Computed values

DFT-PBEsol gives NaCaLaBr₆ (P3) (remark: doubtful) a hole effective mass m_h* harmonically averaged over directions of 0.838 m₀.
DFT-r2SCAN predicts that Sc₂Al₃P₃S₃ (Pmm2) (remark: doubtful) has a hole effective mass m_h* harmonically averaged over directions of 1.421 m₀.
rSCAN predicts that Y₂MnS₄ (Fd-3m) (uniaxial strain ∥ [001]: +1%) has a hole effective mass m_h* harmonically averaged over directions of 0.516 m₀ and a highest spin moment of any atom of 4.368 μ_B.
DFT-PBEsol gives CuC2N3 (Pnma) (-1% biaxial strain in the (001) plane) (remark: doubtful) a hole effective mass m_h* harmonically averaged over directions of 1.136 m₀.